DFT-PBEsol gives the (100) surface of Co2NiSi6 (space group I4/mmm) (7.5 Å film) a DOS near EF (about ±0.2 eV) of 0.524 states/eV per atom. DFT-PBEsol gives a Ga2Al3(010) slab (space group Immm, #71) (4.1-Å-thick slab) a DOS near EF (about ±0.2 eV) of 0.582 states/eV per atom. DFT (LDA) predicts that a CoNiAl2(110) slab (space group P4/mmm, #123) (11.9-Å-thick slab) has a DOS near EF (about ±0.2 eV) of 0.569 states/eV per atom. r2SCAN+SOC gives the (100) facet of white tin (Sn) (8.7-Å-thick slab) a DOS near EF (about ±0.2 eV) of 0.511 states/eV per atom. DFT-PBE predicts that a rutile VO2(100) slab (9.1-Å-thick slab) has a DOS near EF (about ±0.2 eV) of 0.401 states/eV per atom, a spin polarization near the Fermi level of 99.64 % and a maximum site-projected spin moment of 1.361 μB. DFT (LDA) gives a two-dimensional crystal of HfZrSe2Te2 (space group Pm, #6) (N = 2 layers) a DOS near EF (about ±0.2 eV) of 0.208 states/eV per atom. PBEsol+D3 gives Ga2SbAs (space group P4mm) (remark: doubtful) a DOS near EF (about ±0.2 eV) of 0.235 states/eV per atom and a mean Fermi velocity ⟨vF⟩ of 5.364 10⁵ m/s. DFT-PBEsol predicts that the (10-10) surface of Ti2InN3 (space group P-3m1) (8.0 Å film) has a DOS near EF (about ±0.2 eV) of 0.295 states/eV per atom. DFT-PBEsol predicts that a VZn3(111) slab (space group Pm-3m, #221) (8.7-Å-thick slab) has a DOS near EF (about ±0.2 eV) of 1.048 states/eV per atom. DFT-PBE gives the (001) surface of CuAl4 (space group C2/m) (17.8 Å film) a DOS near EF (about ±0.2 eV) of 0.356 states/eV per atom. DFT (r2SCAN) gives a Sn3CGe2(11-20) slab (space group P3m1, #156) (6.2-Å-thick slab) (remark: doubtful) a DOS near EF (about ±0.2 eV) of 0.225 states/eV per atom. DFT-PBE predicts that the (0001) surface of Pt2Al3 (space group P-3m1) (15.7 Å film) has a DOS near EF (about ±0.2 eV) of 0.178 states/eV per atom. DFT-PBEsol predicts that a TiTaRu2(110) slab (space group Fm-3m, #225) (8.8-Å-thick slab) (remark: doubtful) has a DOS near EF (about ±0.2 eV) of 0.718 states/eV per atom. DFT (LDA) gives the (100) surface of WGeSi (space group I4mm) (6.5 Å film) a DOS near EF (about ±0.2 eV) of 0.737 states/eV per atom. DFT (LDA) gives C11b WSi2 a DOS near EF (about ±0.2 eV) of 0.091 states/eV per atom. DFT-PBE gives a bcc Ta(110) slab (16.4-Å-thick slab) a DOS near EF (about ±0.2 eV) of 1.316 states/eV per atom. DFT (r2SCAN) gives an AgCoAl(100) slab (space group I4mm, #107) (7.2-Å-thick slab) a DOS near EF (about ±0.2 eV) of 0.808 states/eV per atom. PW91 gives the (101) surface of CsFe2As2 (space group I4/mmm) (7.2 Å film) a DOS near EF (about ±0.2 eV) of 0.747 states/eV per atom, a spin polarization near the Fermi level of -45.58 % and a maximum site-projected spin moment of 2.395 μB. DFT-PBE gives the (101) surface of In (space group I4/mmm) (13.8 Å film) a DOS near EF (about ±0.2 eV) of 0.531 states/eV per atom. DFT-PBEsol gives a delafossite PdCoO2(11-20) slab (space group R-3m, #166) (8.6-Å-thick slab) a DOS near EF (about ±0.2 eV) of 0.566 states/eV per atom. DFT-PBE gives a Ni3Fe(100) slab (space group I4/mmm, #139) (7.1-Å-thick slab) a DOS near EF (about ±0.2 eV) of 1.178 states/eV per atom, a spin polarization near the Fermi level of -66.37 % and a maximum site-projected spin moment of 3.024 μB. DFT (LDA) predicts that HfZrC2 (space group P4/mmm) has a DOS near EF (about ±0.2 eV) of 0.144 states/eV per atom. DFT-PBE gives an Ir2Pd2GeSi(11-20) slab (space group P3m1, #156) (6.2-Å-thick slab) a DOS near EF (about ±0.2 eV) of 0.521 states/eV per atom. vdW-DF-cx predicts that the (010) surface of Si3CSn2 (space group Imm2) (11.8 Å film) (remark: doubtful) has a DOS near EF (about ±0.2 eV) of 0.224 states/eV per atom.